Computed values

Formula	Symmetry	Method	Remark	Volume per atom [A^3/atom]
In6P5As	C2, no. 5	r²SCAN+D3(BJ)-ATM	-	25.9
ordered In0.2Ga0.2Al0.6P	Imm2, no. 44	PBEsol	-	21.3
Cs2NH5	Cm, no. 8	PET-MAD-S 1.6 (machine-learned potential)	-	20.3
InAl3As2Sb2	Cm	PBEsol	-	27.2
LaYPd2In4	Amm2, no. 38	r2SCAN	-	22.9
Ba4SO3	P-43m, no. 215	AM05	-	29.1
ordered Ga0.8Al0.1In0.1As0.2P0.8	C2, no. 5	PBEsol	-	21.1
tritin tetraoxide	P2_1/c, no. 14	HSE06+D3	-	16.2
ordered SnS0.2Se0.8	I4/mmm, no. 139	r²SCAN+rVV10	-	26.2
In5P3S3	Pmm2, no. 25	PET-OMat-S (machine-learned potential)	-	27.7
ordered Hf0.25Zr0.75Sb0.5P0.5	Cm, no. 8	PBEsol	-	20.5
Sc4GeBiTe2	P2/m, no. 10	LDA	-	23.4
HfZr3NbN5	I4mm, no. 107	PET-OMAD-S (machine-learned potential)	-	11.4
Ru5AuGa6	Immm	r2SCAN	-	13.8
Cs2PtF4BrCl	I4mm	r2SCAN	-	23.4
Ti5WMn4	P4/mmm, no. 123	r2SCAN	-	13.6
LaPtAs	P-6m2	r2SCAN	-	22.6
Cu2HfSe3	P21/m	PET-OMat-S+D3(BJ) (machine-learned potential)	-	20.3
Ag3Pd2Sn	C2	PBEsol	-	16.6
InGaS2Se	Cm, no. 8	r2SCAN	-	25.2
ordered Sb2AsTe0.5S1.5	Cm, no. 8	rev-vdW-DF2	-	25.9
Bi2VSbO8	I-4, no. 82	MACE-MPA-0+D3(BJ) (machine-learned potential)	-	13.4
Sc2BiS	Pmmn	vdW-DF3-opt2	-	22.1
LaCo2GeN	Cmcm, no. 63	HSEsol	doubtful	14.7